When the (10-10) surface plane of rhombohedral palladium nickel fluoride PdNiF6 (space group R-3, no. 148) (5.7 Å thick film) is calculated with PBEsol, the surface energy γ is 0.89 J m⁻².

When a neutral F vacancy (2-fold site) in tetragonal cesium lead fluoride CsPb2F5 (space group I4/mmm, no. 139) (32 atoms per supercell) is calculated with r2SCAN (remark: doubtful: the result may have an error that comes from the set-up or the analysis), the maximum spin magnetic moment on a single atom is 0.077 Bohr magnetons.

When the (110) surface of Mg4In3Ga (space group P4/mmm) (4.5 Å film) is calculated with PBEsol, the computed band gap is 0.00 eV.

We ran GAM on Fe5Ag2Pt2Ni (space group Pmm2) (remark: doubtful: it includes the strain energy of another functional's geometry) and found that its enthalpy of mixing ΔH_mix from the Pmmm end members Fe5Pt4Ni and Fe5Ag4Ni is -9.953 meV/atom.

We ran PBEsol on a neutral Hf vacancy in orthorhombic hafnium zirconium nitride HfZrN2 (space group Pmmn, no. 59) (32 atoms per supercell) and found that its near-Fermi-level density of states (DOS, window half-width ≈ 0.4 eV) is 0.271 states/eV per atom.

When Sn-site Be in cubic Ir-Sn compound IrSn2 (space group Fm-3m, no. 225) (Be doping level: 3.12%) is calculated with MS-B86bl, the near-Fermi-level density of states (DOS, window half-width ≈ 0.4 eV) is 0.467 states/eV per atom.

We ran r2SCAN on MnBiAsO5 (space group P-1) and found that its length of lattice vector a is 5.367 Å, its lattice constant b is 6.910 Å and its c-axis lattice parameter is 6.916 Å.

We ran LDA on TiTa5NiPt (space group Pmm2) and found that its near-Fermi-level density of states (DOS, window half-width ≈ 0.4 eV) is 0.749 states/eV per atom.